Calculated properties

- amorphous HfO2 with 6.7 OH per nm², reaction O-[C3H9Si]* + LaCp3 → O-La(C5H5)2* + [C3H9Si]C5H5 (LaCp3 = tris(cyclopentadienyl)lanthanum) at a full inhibitor layer of (dimethylamino)trimethylsilane (bound by SiMe3(NMe2) + H* → SiC3H9* + C2H7N; 2.5 per nm²), less one molecule per cell,, 1.19 nm² cell, gas at 10 Pa: transition-state theory on rev-vdW-DF2//r2SCAN+rVV10 (remark: not checked against measurements; a spectator ligand has slipped on or left its metal; one patch of a glass that a learned potential made; with estimated vibrations) log10 of the net rate per site in s⁻¹ at 150 °C, ignoring competing reactions -19.8, log10 of the net rate per site in s⁻¹ at 250 °C, ignoring competing reactions -16.5, log10 of the net rate per site in s⁻¹ at 350 °C, ignoring competing reactions -14.2
- bare Cu(111) surface, tetrakis(dimethylamido)hafnium adsorbed on a full inhibitor layer of 1,3-diisopropylimidazol-2-ylidene (bound by IiPr → IiPr*; 1.3 per nm²), 1.48 nm² cell: transition-state theory on r2SCAN+rVV10 (remark: not checked against measurements; with estimated vibrations) kB T² d ln k_des/dT for molecular desorption at 250 °C 0.80 eV, log₁₀ of the Arrhenius prefactor for desorption of the intact molecule, in s⁻¹, at 250 °C 19.1, 150 °C rate constant for desorption as the intact molecule, as log10(k/s⁻¹) 9.5, 250 °C rate constant for desorption as the intact molecule, as log10(k/s⁻¹) 11.4, 350 °C rate constant for desorption as the intact molecule, as log10(k/s⁻¹) 12.6
- bare cubic TaN(100), distorted, reaction Ta(NMe2)5 → Ta(NMe2)4* + NMe2* (Ta(NMe2)5 = pentakis(dimethylamido)tantalum) at a full inhibitor layer of bis(dimethylamino)dimethylsilane (bound by SiMe2(NMe2)2 → SiC4H12N* + C2H6N*; 1.3 per nm²), less one molecule per cell,, 1.54 nm² cell, gas at 10 Pa: transition-state theory on rev-vdW-DF2//r2SCAN+rVV10 (remark: not checked against measurements; from a constrained structure, not a true saddle; its electronic state is in doubt; the ideal slab's distortion is peculiar to this cell; with estimated vibrations) Ea(from adsorbed state, 250 °C) in the Arrhenius rate law 0.09 eV, log10(k/s⁻¹) from the adsorbed state at 250 °C 12.3, log10 kr (reverse reaction, kr in s⁻¹) at 250 °C 11.3, log10(forward TOF / s⁻¹) at 250 °C, without the back reaction 4.1
- bare a-Al₂O₃, tricarbonyl(trimethylenemethane)ruthenium adsorbed on a full inhibitor layer of (dimethylamino)trimethylsilane (bound by SiMe3(NMe2) → SiC4H12N* + CH3*; 0.9 per nm²), 1.11 nm² cell, gas at 10 Pa: transition-state theory on ωB97M-V//r2SCAN+rVV10 (remark: not checked against measurements; one patch of a glass that a learned potential made; with estimated vibrations) base-10 logarithm of the equilibrium fractional coverage of the intact adsorbate at 250 °C, without reactions -5.2
- amorphous WO₃ surface bearing 4.1 OH groups per square nanometer, a model of the native oxide on W metal, reaction O-H* + MoO2Cl2 → O-MoO2Cl* + HCl at a full inhibitor layer of trimethoxy(propyl)silane (bound by Si(nPr)(OMe)3 + H* → SiC5H13O2* + CH4O; 2.0 per nm²), less one molecule per cell,, 1.46 nm² cell, gas at 10 Pa: transition-state theory on optB88-vdW//r2SCAN+rVV10 (remark: not checked against measurements; from a constrained structure, not a true saddle; one patch of a glass that a learned potential made; with estimated vibrations) Ea(from adsorbed state, 400 °C) in the Arrhenius rate law 0.43 eV, log10(k/s⁻¹) from the adsorbed state at 400 °C 10.0, log10 kr (reverse reaction, kr in s⁻¹) at 400 °C 11.6, log10 of the reaction probability per impingement at T = 400 °C -1.3
- H-passivated Si(100)-2×1 with each dimer atom bonded to one H, reaction Si-H* + Hf(OiPr)4 → Si-OiPr* + HfH(OiPr)3 (Hf(OiPr)4 = tetraisopropoxohafnium), 2.36 nm² cell: HSE06-D3(BJ)//r2SCAN+rVV10 (remark: r2SCAN+rVV10 missed its lab check on barriers) ETS − EIS, with the adsorbed state as initial state (IS) 0.99 eV, apparent barrier (transition state vs. separated reactants) 0.05 eV
- bare Pt(111) surface, reaction Hf(OiPr)4 → C12H27HfO4* + H* (by C-H scission; Hf(OiPr)4 = tetraisopropoxohafnium), 1.67 nm² cell, gas at 10 Pa: transition-state theory on optB88-vdW//r2SCAN+rVV10 (remark: r2SCAN+rVV10 missed its lab check on sticking probabilities; its electronic state is in doubt) log10 of the net rate per site in s⁻¹ at 150 °C, ignoring competing reactions 4.1, log10 of the net rate per site in s⁻¹ at 250 °C, ignoring competing reactions 4.1, log10 of the net rate per site in s⁻¹ at 350 °C, ignoring competing reactions 4.0, log10 of the net rate per site in s⁻¹ at 450 °C, ignoring competing reactions 4.0
- bare W(110) surface, reaction Hf(NMe2)4 → Hf(NMe2)3* + NMe2* (Hf(NMe2)4 = tetrakis(dimethylamido)hafnium) at a full inhibitor layer of butyltrihydroxysilane (bound by Si(nBu)(OH)3 → SiC4H11O3* + ½ H2; 5.4 per nm²), less one molecule per cell,, 1.48 nm² cell, gas at 10 Pa: transition-state theory on optB88-vdW//r2SCAN+rVV10 (remark: not checked against measurements; from a constrained structure, not a true saddle; the final products' energy is unknown; the inhibitors move aside, over an unknown barrier; the reference layer relaxed to a lower form; with estimated vibrations) log10 of the net rate per site in s⁻¹ at 150 °C, ignoring competing reactions -65.4, log10 of the net rate per site in s⁻¹ at 250 °C, ignoring competing reactions -54.2, log10 of the net rate per site in s⁻¹ at 350 °C, ignoring competing reactions -46.6
- amorphous Si₃N₄ with surface densities of 4.3 NH₂ and 4.3 NH per nm², reaction [C8H17O3P]H* + Hf(NMe2)4 → [C8H17O3P]Hf(NMe2)3* + HNMe2 (Hf(NMe2)4 = tetrakis(dimethylamido)hafnium) at a full inhibitor layer of octylphosphonic acid (bound by OctPO3H2 + NH2* → PC8H18O3* + NH3; 4.3 per nm²), 1.16 nm² cell: optB88-vdW//r2SCAN+rVV10 (remark: not checked against measurements; from a constrained structure, not a true saddle; its edge-sharing tetrahedra may be unusually reactive; one patch of a glass that a learned potential made; the slab has a lower form) apparent barrier (transition state vs. separated reactants) 3.65 eV, ETS − EIS, with the adsorbed state as initial state (IS) 4.51 eV
- bare Ru(0001) surface, tricarbonyl(2,3-dimethylbutadiene)ruthenium adsorbed on a full inhibitor layer of butanethiol (bound by BuSH → C4H9S* + ½ H2; 5.7 per nm²), less one molecule per cell,, 1.57 nm² cell: rev-vdW-DF2//r2SCAN+rVV10 (remark: not checked against measurements) molecular adsorption energy, E(surface + molecule) − E(surface) − E(molecule) -0.53 eV
- SiO₂(101) (α-cristobalite, NH₂ coverage 4.9 nm⁻²), Mo(CO)6 adsorbed, 1.63 nm² cell, gas at 10 Pa: transition-state theory on r2SCAN+rVV10 (remark: not checked against measurements; the slab has a lower form; the surface is metastable, as it has a lower form) base-10 logarithm of the equilibrium fractional coverage of the intact adsorbate at 250 °C, without reactions -8.6
- clean TiN(100) surface, reaction SiMe2(nOct)(NMe2) → C12H28NSi* + H* (by C-H scission, with the H going to the surface's N; SiMe2(nOct)(NMe2) = (dimethylamino)dimethyl(octyl)silane), 1.78 nm² cell: r2SCAN+rVV10 product-state length of the newly formed H–N bond 1.04 Å